First-principles data

Formula  Symmetry  Theory  Computed band gap [eV]
KGe₃As₃  Pnma, No. 62  DD-r²SCANH with spin-orbit coupling  1.71